Computed values

A C atom (in C3H9Si; bonded to 3 H and Si; one of 3 alike) of reacted SiMe3Cl (split into C3H9Si (on O) and Cl (on Zr)) on hydroxylated monoclinic ZrO₂(1̄11) surface (4.5 bridging OH/nm²) (adsorption density 0.75 nm⁻²) was studied in PBEsol ΔSCF on r2SCAN+rVV10 geometries (remark: its lab check passed, but had no case like this; other products may be lower), where its C 1s BE (vs. E_vac of the adsorbate-free surface, one-point calibration to experiment) equals 289.11 eV.

Substitutional silver on the titanium site in rutile TiO₂ in P4₂/mnm (M_tot = 1 μ_B at q = -2, M_tot = 0 μ_B at q = -3) was studied in DD-r2SCAN (remark: depends on the cell's size), where its (2−/3−) defect level above the top of the valence band equals 1.87 eV and its (2−/3−) defect level below the bottom of the conduction band equals 1.60 eV.

Pca2₁ ZrO₂ with 3.12% Ca on cation sites, compensated by vacancies on 1.56% of O sites (0 GPa, one Zr₃₁CaO₆₃ quasirandom supercell, spatially uniform +P to −P switching, cross-plane oxygen motion through Pbcm) was studied in HSE06 on r2SCAN+rVV10 geometries (remark: not checked against measurements), where its energy barrier to polarisation reversal, ΔEb equals 163.3 meV per formula unit.

Within LAK on r2SCAN geometries, an In atom (neighbours O at 2.05, 2.17, 2.18, 2.19, 2.29 and 2.60 Å; nearest metal Zn at 3.14 Å; 4.47 Å from the defect) at an O vacancy (charge +1; the missing O was bonded to 2 Ga and 1 Zn; nearest metals Ga at 1.8 Å, Ga at 1.8 Å, Zn at 2.2 Å, Ga at 3.2 Å and In at 3.4 Å) in low-density a-InGaZnO₄ model with ρ = 5.24 g·cm⁻³ (remark: not checked against measurements; a learned potential made the glass; the isotropic part lacks core polarization; this form is never the stable one in HSE06) is found to have an isotropic hyperfine parameter a for In-115 of 75.4 MHz, a smallest-magnitude eigenvalue of the In-115 hyperfine matrix of 72.7 MHz, a ¹¹⁵In HFCC (intermediate-magnitude principal component) of 72.9 MHz and a largest-magnitude eigenvalue of the In-115 hyperfine matrix of 80.4 MHz.

In on Sn's site in free-standing monolayer SnSe (puckered) was studied in r2SCAN+rVV10 (remark: such values missed their lab check), where its (+/−) defect level above the top of the valence band equals 0.50 eV, its (+/−) defect level below the bottom of the conduction band equals 0.88 eV and its absolute (+1/-1) transition level (vacuum level = 0) equals -4.15 eV.

A Hf atom (in C9H24HfN3; bonded to 3 N, and to 2 O of the surface) of the adsorbed product of the step O-H* + Hf(NEtMe)4 → O-Hf(NEtMe)3* + HNEtMe on (1̄11)-oriented monoclinic HfO₂ after surface hydroxylation (2.3 × 10¹⁴ terminal and 2.3 × 10¹⁴ bridging OH groups/cm²) (adsorption density 0.76 nm⁻²) was studied in HSE06 ΔSCF on r2SCAN+rVV10 geometries (remark: not checked against measurements; the product may have lower forms; less sure for a transition metal in a compound), where its ΔBE(Hf 4f7/2) vs. Hf bonded to 4 N in Hf(NEtMe)4(g) equals 0.50 eV.

Within ωB97M(2)//PBE0-D3(BJ), the gas-phase reaction In(OiPr)3 + NH3 → In(NH2)(OiPr)2 + iPrOH (remark: not checked against measurements; the saddle lies below the separated products; the reactants first form a complex; the barrier from the reactants' complex may be much higher) is found to have a one-step barrier height in enthalpy at 298 K with respect to the free reactants of -33.1 kJ/mol.

Within PBEsol at r2SCAN's lattice, a substitutional bismuth atom next to a substitutional carbon atom in c-Si (charge -1, Cs but nearly C3v symmetry, local vibrational mode: the 2nd highest of 2) is found to have a harmonic wavenumber for a supercell of 64 lattice sites with single-k-point sampling of 687 cm-1.

A Zn atom (bonded to 4 O and 1 H; to 4 O without the defect; 1.75 Å from the defect) at interstitial H (charge -1; as H on metal; nearest metals Zn at 1.6 Å, Zn at 1.7 Å, Ga at 2.8 Å, Zn at 3.3 Å and Ga at 3.3 Å) in a-InGaZnO (In:Ga:Zn = 2:1:2) was studied in DFT (r2SCAN) (remark: not checked against measurements; a learned potential made the glass; usually not the lowest form at this charge; without the cell's charged background, about 0.2 eV higher per unit of positive charge; with the core hole its sign may differ), where its Zn 1s binding energy shift in the initial-state approximation, relative to the Zn mean in the pristine film equals 0.15 eV and its initial-state contribution to the Zn 1s binding energy shift, referenced to the same atom with no defect present equals 0.61 eV.

One triplet O2 molecule in organosilica glass (SiCOH) with Si:CH3 = 3:2 (model composition Si₂₇C₁₈O₄₅H₅₄) (in the limiting constriction of one cell, whose centre lies 1.81 Å from the nearest atom of the undistorted network, shortest contact 2.43 Å for O···H) was studied in PBE0-D3(BJ) on r2SCAN+rVV10 geometries (remark: not checked against measurements; the glass is a bond-switching model; the search can miss sites where the gas takes an electron or reacts; what the saddle joins is unconfirmed; the top is approximate, as no saddle converged), where its activation energy for permeation, from the gas phase to the top of the easiest path through the glass equals 0.24 eV and its migration barrier from the lowest-energy site to the highest saddle point on the most favorable path through the glass equals 0.44 eV.

the aqueous equilibrium [In(NO3)(H2O)5]²⁺ + NO3⁻ ⇌ [In(NO3)2(H2O)4]⁺ + H2O (ligand, in any protonation state: nitrate) was studied in ωB97M-V/C-PCM//B3LYP-D4 with no outer waters (remark: the same calculation in ωB97M-V/SMD missed its lab check), where its base-10 logarithm of the binding constant K at 25 °C equals 5.1.

one Sc atom on a free-standing trigonal-prismatic (1H) TaS₂ monolayer missing one S atom from its upper face was studied in RPBE on rev-vdW-DF2 geometries (remark: not checked against measurements), where its out-of-plane diffusion barrier across the sheet from the top side, from the landing site equals 2.59 eV and its out-of-plane diffusion barrier across the sheet from the bottom side, from the landing site equals 2.65 eV.

A surface Ti atom (bonded to 9 Ti; level with the surface's top heavy atom; one of 16 alike) of bare Ti(0001) slab was studied in PBEsol ΔSCF on r2SCAN+rVV10 geometries (remark: its lab check passed, but had no case like this), where its Ti 2p3/2 core-level binding energy relative to EF (calibrated against one experimental peak) equals 453.69 eV and its Ti 2p3/2 binding energy shift relative to the substrate peak equals -0.04 eV.

Within ωB97M-V/SMD//B3LYP-D4, Si–Si bond cleavage in the SiGe cluster model SiH₂(OH)-Si(GeH₃)₃ by HF₂⁻ in aqueous solution (3 additional explicit H₂O, etchant at 1 mol L⁻¹, associative reaction path) (remark: this method missed its lab check) is found to have a largest free energy barrier at 25 °C measured from the reactants or any preceding minimum of 56.5 kJ/mol, a log10(k_Eyring/s⁻¹) per bond at 25 °C with 1 mol/L etchant of 2.9 and a decimal logarithm of the second-order Eyring rate coefficient per bond in dm³ mol⁻¹ s⁻¹ at 25 °C and infinite dilution of 2.9.

Within r2SCAN+rVV10, one Rh adatom on free-standing monolayer 1H-MoS₂ with a 21.8° pentagon/heptagon tilt grain boundary (S-S bonded) (at the saddle point for penetration through the sheet) is found to have a normal distance to the central plane of the 2D layer of 0.52 Å, a Bader charge on the Rh atom of 0.21 e, a minimum Rh–S distance of 2.26 Å, a minimum Rh–Mo distance of 2.64 Å and a ΔE_def(sheet) of 2.14 eV.

Within LAK on r2SCAN geometries, an H on metal at an O vacancy holding two H (charge +2) in a-InGaZnO (In:Ga:Zn = 4:2:3) (remark: such values missed their lab check, which had only other elements; a learned potential made the glass) is found to have an avg. absolute ²H QCC (C_Q, 6 sites) of 0.052 MHz, an unsigned quadrupolar coupling C_Q of the ²H nucleus, lowest value among 6 sites of 0.027 MHz, a largest absolute ²H quadrupole coupling constant C_Q among 6 sites of 0.076 MHz and a ²H C_Q magnitude std. dev. (1σ, 6 sites) of 0.021 MHz.

the reaction TiCpCl3* + Si* → TiCpCl2* + SiCl* on Si-terminated C54-TiSi2(111) was studied in rev-vdW-DF2 (remark: this method missed its lab check; the surface itself rearranges; the barrier may be too low, as DFT didn't follow the whole path; DFT didn't follow the whole path; the saddle is mainly another motion than the bond's breaking), where its Ea relative to separately adsorbed reactants equals 0.46 eV.

Within r2SCAN+rVV10, a surface O atom (bonded to H and Si, and to Ta of the adsorbate; level with the adsorbate-free surface's top heavy atom) beside the adsorbed product of the step O-TaCl4* + H2O → O-TaCl3(OH)* + HCl (earlier: TaCl5 binds at O-H and loses Cl as HCl) on α-cristobalite SiO2(101) with 4.9 single silanols per nm² (coverage 0.61 per nm²) (remark: the product may have lower forms) is found to have a d(O–H) of 0.97 Å, a d(O–Si) of 1.68 Å and an oxygen–tantalum bond distance to the adsorbate of 2.38 Å.

Within RPBE//rev-vdW-DF2, the CH₃NH* fragmentation step giving CH₃* + NH* on an Ru(0001) slab (remark: not checked against measurements) is found to have a ΔE_rxn (species adsorbed separately) of -0.69 eV.

The reaction H* + H* → H2(g) (recombinative desorption) at two neighbouring atoms of a step's edge (Si-H and Ge-H) on H-covered Si(001)-2×1 with unrebonded SB steps (4.73 nm² cell) was studied in HSE06-D3(BJ)//r2SCAN+rVV10 (remark: r2SCAN+rVV10 missed its lab check on barriers; a spin crossing wasn't calculated; a state with two lone dangling bonds may have a lower, spin-polarized form; includes a rearrangement after desorption), where its Ea,overall incl. desorption (largest energy increase from any state to a later one) equals 2.19 eV.

Within rev-vdW-DF2 with HSE06 band edges, interstitial tantalum in bixbyite Y₂O₃ (using elemental reference phases for the atomic chemical potentials) (remark: a lower state may be missing; an unsure finite-size correction; not checked against measurements) is found to have a defect formation enthalpy with the Fermi energy at midgap of 3.18 eV and a stable charge state q at midgap EF of 4 e.

A surface Al atom (bonded to 4 O, and to C of the adsorbate; 1.5 Å below the adsorbate-free surface's top heavy atom) beside reacted AlMe3 (split into C2H6Al (on O) and CH3 (on Al)) on OH-terminated amorphous Al₂O₃ (7.2 OH nm⁻²) (adsorption density 0.90 nm⁻²) was studied in r2SCAN ΔSCF on r2SCAN+rVV10 geometries (remark: its lab check passed, but had no case like this; one small patch, and a learned potential made the glass; the surface is metastable, as it has a lower form; other products may be lower), where its Al 2p3/2 binding energy shift relative to the substrate peak equals -0.26 eV, its initial-state contribution to the Al 2p3/2 core-level shift relative to the substrate peak equals -0.29 eV and its core-hole screening contribution to the Al 2p3/2 BE shift relative to the substrate signal equals 0.03 eV.

Within B2GP-PLYP-D3(BJ)//ωB97X-D3(BJ), the gas-phase dissociative ionization e⁻ + Rh(NH3) → Rh⁺ + NH3 + 2 e⁻ (remark: not checked against measurements; an atom's spin-orbit lowering may be too small) is found to have a 0 K thermochemical threshold energy of 8.28 eV.

Al₀.₆₇Sc₀.₃₃N (wurtzite), Mg content 8.33% and Si content 8.33% of cation sites (no applied stress, one SQS realization with cell contents Al₂₄Sc₁₆Si₄Mg₄N₄₈) was studied in r2SCAN+rVV10, where its effective CN of Al equals 3.9, its average length of bonds to Al equals 1.903 Å, its effective CN of Sc equals 3.9, its average length of bonds to Sc equals 2.072 Å, its effective CN of Si equals 3.9 and its average length of bonds to Si equals 1.785 Å.

Experimentally, ZnO (P63mc) has a defect level above the valence band of 127 meV (for P, acceptor, photoluminescence). P on O's site in wurtzite ZnO in P63mc (in its lowest form at each charge) was studied in DD-r2SCAN (remark: not checked against measurements), where its (0/−) defect level above the top of the valence band equals 2.28 eV, its shift per unit pressure of the (0/-1) defect level measured from the valence band edge, ET − EV equals -2 meV/GPa and its d(EC − ET)/dp, 0/-1 level equals 17 meV/GPa.

An H atom (neighbours Ga at 1.61 Å (which has 3 O), Ga at 2.16 Å (3 O); nearest O at 2.60 and 2.69 Å) at an O vacancy holding one H (charge 0; as H on metal; the missing O was bonded to 3 Ga; nearest metals Ga at 1.8 Å, Ga at 1.9 Å, Ga at 2.1 Å, Ga at 3.1 Å and Ga at 3.3 Å) in am-Ga₂O₃ was studied in LAK on r2SCAN geometries (remark: not checked against measurements; a learned potential made the glass; this form is never the stable one in HSE06), where its ¹H Fermi contact hyperfine coupling equals 92 MHz, its smallest-magnitude eigenvalue of the ¹H hyperfine matrix equals 79.0 MHz, its ¹H hyperfine coupling tensor principal component (intermediate in magnitude) equals 81.0 MHz and its ¹H A-tensor principal value (largest by absolute value) equals 116 MHz.

gaseous Mo(NMe2) (name: (dimethylamido)molybdenum) was studied in ωB97M-V without VV10//ωB97X-D3(BJ), where its dipole moment equals 0.94 D.

A random distribution of interstitial oxygen in cubic RuSi in Pm3̄m (N_defects/N_sites = 6.1/100, static ions, directional average) was studied in r2SCAN + Kubo-Greenwood on PBEsol geometries (remark: not checked against measurements), where its ρ_res equals 162 μΩ-cm and its ρ_res/c (c = defect concentration) equals 26 μΩ cm per % of sites.

the reaction of the HF₂⁻ ion with Si(GeH₃)₂F-H (a cluster model of SiGe) in water that breaks the Si-H bond (3 additional explicit H₂O, etchant at 1 mol L⁻¹, associative reaction path) was studied in r2SCAN-D4/SMD//B3LYP-D4 (remark: this method missed its lab check; no saddle was found, so a constrained structure stands in for it), where its ΔG_TS1 referenced to the separate reactants (Si–F bond making and H transfer, T = 25 °C) equals 25.9 kJ/mol.

Substitutional nitrogen on the carbon site next to substitutional phosphorus on the silicon site in 4H-SiC (4H polytype, charge 0, on the C site with 4 Si at 1.88 to 1.90 Å and the Si site with 4 C at 1.88 to 1.89 Å, atom: P with 3 C at 1.80 to 1.81 Å and 3 Si at 2.50 to 2.52 Å, part of the defect) was studied in HSE06 ΔSCF on r2SCAN geometries (remark: such values missed their lab check, which had only other elements), where its P 2p core-level binding energy shift relative to substitutional P on the Si site in charge state +1 equals -2.25 eV.

CH₃CH₂C(ads) → CH₃CHC(ads) + H(ads) on the Rh(211) surface was studied in harmonic transition-state theory on RPBE//rev-vdW-DF2, where its lg(k_fwd/s⁻¹) at 200 °C equals 6.3, its lg(k_fwd/s⁻¹) at 300 °C equals 7.4, its lg(k_fwd/s⁻¹) at 400 °C equals 8.2 and its common logarithm of the rate constant of the back reaction in s⁻¹ per site, at 300 °C and unit coverages equals 8.3.

Within CCSD(T)//ωB97X-D3(BJ), the dissociative attachment process e + CF₂ → F + CF⁻ in the gas phase (remark: not checked against measurements) is found to have a 0 K thermochemical threshold energy of 4.86 eV.